First-principles data

Ti4NbC4 (space group I4/m), (001) surface, ending in Ti4NbC4 over Ti4NbC4 by r2SCAN meta-GGA => tensile surface stress averaged over directions 3.8 N/m
C9H7NO4Zn (space group C2/c), V(C), 8f position, fractional coordinates 0.22, 0.28, 0.77, with the compound's decomposition products as reservoirs by r2SCAN+rVV10 with HSE06 band edges (remark: further charges may be stable) => formation energy with Fermi level in mid gap 0.80 eV
BaIn2As2 (space group P2/m), (001) surface plane, top layer Ba, then In, from the bulk band edges by HSE06 hybrid DFT => electron affinity 2.78 eV
ZnMn2F6 (space group P4_2/mnm), (100) surface plane, top layer 3 F, then ZnMn2, from the bulk band edges by HSE06 hybrid DFT => ionization energy 8.02 eV
beta-Ga2O3 (space group C2/m), Bi on Ga's site, site 4i at 0.34 0 0.19, in the growth that favours it most by r2SCAN with HSE06 band edges (remark: further charges may be stable) => formation energy with Fermi level at valence band top (charge +2) -1.98 eV, formation energy with Fermi level at valence band top (charge +1) -0.17 eV, formation energy with Fermi level at valence band top (charge 0) 1.94 eV
EuAuAs (space group P6_3/mmc), (10-10) surface plane, top layer AuAs, then 2 Eu by r2SCAN meta-GGA => work function 4.62 eV
PZT 50/50 (Pb2ZrTiO6) (space group R3m), Tl(Pb), Wyck. 3a, frac. coords. 0 0 0, most defect-favoring growth limit by r2SCAN with HSE06 band edges => formation energy with Fermi level at valence band top (charge +1) 0.10 eV, formation energy with Fermi level at valence band top (charge -1) 1.90 eV
C8H6Br2CdN4 (space group Cmcm), (110) surface, ending in H over CN (out of CNBr2) and 2 N, from the bulk band edges by r2SCAN+rVV10 => ionization energy 6.60 eV